First-principles data

Q: What does LDA give for Ge4SSeTe2 (space group Pm)?
A: The calculated bandgap energy is 0.17 eV.